Calculated properties

PBE0-D3(BJ)/SMD//B3LYP-D4 with 12 explicit outer waters run on reaction [NbO(OH)3(H2O)2] + H4SiO4 ⇌ [NbO(H3SiO4)(OH)2(H2O)2] + H2O in aqueous solution, ligand, in any protonation state: silicate (remark: not checked against measurements, and ωB97M-V/SMD's mean absolute error on binding constants is 1.8 log units) finished: log10 of the equilibrium constant at 25 °C = 2.8
scalar-relativistic PBE0 run on Sc–Pt pair (neutral atoms, isolated), collision treated classically, repulsive wall only, lowest state found, as a function of relative translational energy (remark: not checked against measurements) finished: momentum-transfer cross section (at 100 eV) = 4.12 Å², momentum-transfer cross section (at 300 eV) = 2.69 Å², momentum-transfer cross section (at 1000 eV) = 1.53 Å², momentum-transfer cross section (at 3000 eV) = 0.818 Å²
ωB97X-D3(BJ) run on gaseous Sn(SiH3)⁺, singlet, cation of: (silyl)tin finished: Hirshfeld charge on the Sn atom = 0.85 e, Hirshfeld charge on the silyl ligand = 0.15 e
optB88-vdW//r2SCAN+rVV10 run on clean cobalt (0001) surface, reaction Ru(EtCp)2 → C14H17Ru* + H* (by C-H scission; Ru(EtCp)2 = bis(ethylcyclopentadienyl)ruthenium) at a full inhibitor layer of (dimethylamino)trimethylsilane (bound by SiMe3(NMe2) → SiC5H14N* + ½ H2; 2.0 per nm²), less one molecule per cell,, 1.47 nm² surface unit cell (remark: not checked against measurements; the top may be a constrained point on the way into the layer) finished: transition-state energy (relative to the separated reactants) = -0.21 eV, activation barrier (from the adsorbed state) = 1.29 eV, shift of the transition-state energy by the inhibitor (inhibited less uninhibited surface, each at its best site) = 0.24 eV
HSE06-D3(BJ)//r2SCAN+rVV10 run on amorphous Al2O3 with 7.2 OH per nm², reaction O-H* + SiH3Cl → O-SiH2Cl* + H2, 1.11 nm² cell (remark: not checked against measurements; one patch of a glass that a learned potential made; other bonds change too; the slab has a lower form) finished: reaction energy (from the separated reactants to the adsorbed products) = -1.28 eV, reaction energy (from the separated reactants to the separated products) = -1.20 eV, desorption energy of the gaseous product = 0.08 eV
RPBE//rev-vdW-DF2 run on reaction Rh(EtCp)(chd)(g) + 35/2 H2(g) → Rh(s) + 13 CH4(g), chd: 1,3-cyclohexadiene (remark: this method missed its lab check, putting depositions too far uphill) finished: electronic reaction energy = -15.45 eV, reaction free energy with each gas at 1 bar (200 °C) = -10.63 eV, reaction free energy with each gas at 1 bar (300 °C) = -10.15 eV, reaction free energy with each gas at 1 bar (400 °C) = -9.61 eV
r²SCAN run on underdense amorphous InGaZnO4 of density 5.53 g/cm³, O atom (bonded to 3 Ga; 2.87 Å from the defect) at interstitial H (charge -1; as a hydroxyl; nearest metals Zn at 2.4 Å, Zn at 2.4 Å, Ga at 2.5 Å, In at 2.9 Å and Ga at 2.9 Å) (remark: not checked against measurements; a learned potential made the glass; metals trap two of the electrons, and in HSE06 such forms are almost never as stable as charge +1; includes a lasting rearrangement of the glass; without the cell's charged background, about 0.2 eV higher per unit of positive charge; with the core hole its sign may differ) finished: initial-state O 1s binding-energy shift (relative to its element's mean in the defect-free film) = -0.04 eV, initial-state O 1s binding-energy shift (relative to the same atom without the defect) = -0.19 eV
HISS run on wurtzite GaN (P63mc), interstitial O, net spin 1 μB at charge -1 and 0 μB at charge -2, in a metastable form at charge -2 (remark: one charge is never the lowest (negative U); such values missed their lab check) finished: emission width at 0 K (hole capture at charge -2) = 0.48 eV
PBEsol + a Boltzmann size-effect model run on AuGa2 (Fm-3m), averaged over orientations, single crystal with fully diffuse surfaces (remark: not checked against measurements; its bulk resistivity comes from a calculation that missed its lab check) finished: square-wire resistivity at 295 K (5 nm wide) = 29.9 μΩ cm, square-wire resistivity at 295 K (10 nm wide) = 19.6 μΩ cm, square-wire resistivity at 295 K (20 nm wide) = 14.4 μΩ cm, square-wire resistivity at 295 K (50 nm wide) = 11.3 μΩ cm
LC-ωPBE-D3(BJ)/SMD//B3LYP-D4 run on the aqueous oxidation of the Ge-Si bond of GeH2(SiH3)-SiH3 (a cluster model of SiGe) by H2O2 with H3O⁺, 3 further explicit waters, etchant at 1 mol/L, its parts already together, one-step oxidation (remark: this method missed its lab check; ωB97M-V's barriers for Ge and SiGe are far above those from measured etch rates) finished: Gibbs energy barrier at 25 °C (largest rise from the reactants or any minimum reached first) = 166.1 kJ/mol, log10 of the Eyring rate per bond in s⁻¹ (25 °C, 1 mol/L of preassociated etchant) = -16.3
r2SCAN with HSE06 band edges run on C (Fd-3m), Zr on C's site (remark: such peaks were too low in GaN) finished: emission peak if radiative (electron capture at charge +1) = 4.31 eV
r2SCAN+rVV10 run on adsorbed Sb cluster of size n = 6 on Si(111) whose top Si atoms each carry one H, most stable cluster geometry obtained, surface reaction not included (remark: this method missed its lab check; rests on an intact structure that is metastable against reacting with the surface) finished: binding energy per atom against isolated adatoms (positive if bound) = 2.17 eV, energy to detach one atom as an isolated adatom = 2.67 eV, binding energy per atom against free atoms (positive if bound) = 2.32 eV, energy to split into adsorbed clusters of 4 and 2 atoms = 1.44 eV, energy to split into adsorbed clusters of 3 and 3 atoms = 2.76 eV
PBE0-D3(BJ) run on gas-phase reaction Ga(vinyl)Cl2 → GaHCl2 + C2H2 finished: magnitude of the transition state's imaginary frequency = 820 cm-1, C-H distance in the transition state (breaking bond) = 1.771 Å, Ga-C distance in the transition state (breaking bond) = 2.083 Å, Ga-H distance in the transition state (forming bond) = 1.631 Å
rev-vdW-DF2 run on bare Cu(111) substrate, ordered monolayer of the alkyne C8H6 (R-C≡CH → RCC* + ½ H2, R = phenyl), surface density 5.21 molecules per nm², 2 in each cell (remark: not checked against measurements) finished: reaction energy per molecule (from the uncoated surface and the gas, negative if favourable) = -0.96 eV, reaction energy per area (from the uncoated surface and the gas, negative if favourable) = -5.0 eV/nm², work function of the uncoated surface = 5.08 eV
r²SCAN run on fluorinated (-111)-oriented surface of monoclinic-phase ZrO2 with fluorine at 18.0 atoms per square nanometre, recoil ejection of O from the surface, O sitting 1.89 Å below the top atom, 3-fold coordinated to substrate Zr, kicked straight out along the normal, lateral cell area 1.33 nm², 0 K (remark: on a coarse k-mesh that may miss the band edges) finished: calculated band gap of the slab (before the kick) = 4.70 eV
r2SCAN with HSE06 band edges run on hafnia (Pca21), B replacing O, 4a position, first shell 3 Hf + 1 O at mean distance 2.21 Å, under the most favourable growth conditions, chemical potentials vs the elements: B -1.57 eV, O -5.64 eV (remark: not checked against measurements) finished: formation energy with Fermi level at valence band top (charge -2) = 14.18 eV, formation energy with Fermi level at valence band top (charge -3) = 18.47 eV
DLPNO-CCSD(T)/CBS//B3LYP-D4 plus ωB97M-V/SMD solvation run on HF-assisted hydrolysis of the Si-Cl bond of Si(SiH3)3-Cl (cluster model of halogen-etched Si) in water, 1 M etchant, 3 more waters treated explicitly, associative channel (remark: this method missed its lab check; the vibrations don't confirm a saddle) finished: Gibbs energy of the first transition state relative to the separated reactants (Si-O forms, 25 °C) = 43.4 kJ/mol
r2SCAN + defect scattering theory run on titanium trialuminide (I4/mmm), Ru replacing Al, Al 4d site, D0_22 structure (remark: not checked against measurements) finished: residual resistivity in the dilute limit (averaged over directions) = 45.9 μΩ cm per at.%, residual resistivity in the dilute limit (along a) = 43.7 μΩ cm per at.%, residual resistivity in the dilute limit (along c) = 50.1 μΩ cm per at.%
HSE06-D3(BJ)//r2SCAN+rVV10 run on (101) surface of α-cristobalite SiO2 with a single-silanol density of 4.9 nm⁻², etch step (*O)Si(OH)3 + H2O(g) → *OH + Si(OH)4(g) (H2O breaking the last Si-O back bond; once the site has reacted with 2 H2O), 1.63 nm² supercell (remark: r2SCAN+rVV10 missed its lab check on barriers; a higher saddle may lie on the way) finished: activation barrier (from the adsorbed state) = 1.77 eV, transition-state energy (relative to the separated reactants) = 0.99 eV, reverse barrier (from the adsorbed products) = 1.30 eV
HSE06 on r2SCAN geometries run on a-In-Ga-O (cation ratio In:Ga = 2:1), In atom (bonded to 5 O; to 4 O without the defect; 3.97 Å from the defect) at an O vacancy holding one H (charge +1; as H on metal; the missing O was bonded to 1 In and 2 Ga; nearest metals Ga at 2.1 Å, Ga at 2.5 Å, In at 3.1 Å, Ga at 3.2 Å and Ga at 3.6 Å) (remark: such values missed their lab check, which had only other elements; a learned potential made the glass) finished: quadrupole coupling C_Q of ¹¹⁵In = -359 MHz
B2GP-PLYP-D3(BJ)//ωB97X-D3(BJ) run on the gas-phase dissociation LaMe → La + CH3 (remark: not checked against measurements; spin-contaminated; an atom's spin-orbit lowering may be too small) finished: bond dissociation energy at 0 K = 2.67 eV
r²SCAN run on the hcp Ru(0001) / Y-terminated C15 Al2Y(111) junction, listed from the bottom up, matched at 4:1 surface cells, strained by up to 1.3%, close-packed rows parallel (remark: this method missed its lab check; an idealized interface) finished: work of adhesion (between the lower Ru and the upper Al2Y) = 4.03 J/m²
r2SCAN-D4//ωB97X-D3(BJ) run on gaseous PtOBr2, name: dibromooxoplatinum (remark: the singlet is spin-contaminated, so the true gap may differ much; a ground state's spin is unsure) finished: electronic energy of the singlet relative to the triplet = 0.09 eV
RPBE ΔSCF on r2SCAN+rVV10 geometries run on TiSi2(001) (Strukturbericht C54, clean surface), C atom (in C2H6NSn; bonded to 3 H and N) of reacted Sn(NMe2)4 (split into C2H6NSn (on Si and Ti), 2 × C2H6N (on Ti) and C2H6N (on Si)), at a coverage of 0.64/nm² (remark: not checked against measurements; the thin slab distorts; the surface is metastable, as it has a lower form; other products may be lower; the hole is probably overscreened in this small cell; a charge-transfer final state, so the main line may lie higher) finished: core-level C 1s binding-energy shift (relative to C bonded to 3 H and N in gaseous Sn(NMe2)4, after adding the adsorbate-free surface's work function) = -1.24 eV
GGA-PBEsol run on a Mo vacancy in a stack of amorphous Al2O3 between Mo(110) electrodes, 4.4 Å inside the electrode from interface 1, at a site bonded to 14 Mo, 8.9×10¹³ per cm² (remark: one site in one model; not checked against measurements) finished: formation energy at the electrode's Fermi level (against bcc Mo) = 3.19 eV
HSE run on oxygen-vacancy–sulfur complex near the interface of an amorphous HfO2 film on amorphous InGa3Zn2O8, 0.2 Å deep in a-HfO2, measured from interface 1 (remark: one site in one model; the glass itself may hold the carrier; includes a wider rearrangement of the stack; this method missed its lab check) finished: transition level above valence band of amorphous InGa3Zn2O8 (+4/0) = 2.74 eV
RPBE on r2SCAN+rVV10 geometries run on single Ru atom on a suspended 1T-PtSe2 monolayer containing a single Pt vacancy (remark: the same calculation in r2SCAN+rVV10 missed its lab check) finished: energy relative to the free atom (at the transition state for passing through) = -2.05 eV, energy relative to an adatom on the pristine sheet (at the transition state for passing through) = 0.54 eV
PW6B95-D3(BJ)//ωB97X-D3(BJ) run on precursor complex in the gas-phase ligand metathesis of AlH(CH3)2 with Al(C2H5)3 giving Al(C2H5)(CH3)2 and AlH(C2H5)2, spin multiplicity 1 (remark: not checked against measurements) finished: enthalpy at 298 K relative to the separated reactants = -96.4 kJ/mol
rev-vdW-DF2 run on solid In(C9H19N)(C3HF6O)3 (C9H19N has SMILES CC1(C)CCCC(C)(C)N1, C3HF6O has SMILES [O-]C(C(F)(F)F)C(F)(F)F), molecular crystal, space group P21/c, 4 formula units per primitive cell (remark: this method missed its lab check on differences between like compounds; this functional's sublimation energies depend on the pseudopotentials) finished: static sublimation energy (no vibrations) = 140.9 kJ/mol, sublimation enthalpy at 298 K = 135.9 kJ/mol, energy to separate the crystal into unrelaxed molecules = 149.8 kJ/mol, energy change of a free molecule on relaxing from its shape in the crystal = -8.9 kJ/mol
harmonic transition-state theory on r2SCAN+rVV10//rev-vdW-DF2 run on the reaction (Cp)* → cyclo[CCHCHCHCH]* + H* on Ni(111) (remark: the same calculation in rev-vdW-DF2 missed its lab check on barriers) finished: log10 of the forward rate constant in s⁻¹ (200 °C) = 1.6, log10 of the forward rate constant in s⁻¹ (300 °C) = 3.7, log10 of the forward rate constant in s⁻¹ (400 °C) = 5.1, log10 of the backward rate constant in s⁻¹ (300 °C, per site at unit coverages) = 8.8
r2SCAN+rVV10 run on rearranged fluorinated wurtzite ZnO(10-10) with surface F, after HF adsorption to a coverage of 6.0 nm⁻², surface unit cell of 1.34 nm² (remark: a rebuilt layer, which a real surface needn't reach) finished: number of broken back bonds in the cell = 18
LAK on r2SCAN geometries run on amorphous In-Ga oxide (In:Ga = 1:5), Ga atom (bonded to 4 O; 2.57 Å from the defect) at interstitial H (charge -1; as H on metal; nearest metals Ga at 1.6 Å, Ga at 2.6 Å, Ga at 3.1 Å, Ga at 3.2 Å and Ga at 3.3 Å) (remark: such values missed their lab check; a learned potential made the glass; usually not the lowest form at this charge) finished: quadrupole coupling C_Q of ⁷¹Ga = 8.6 MHz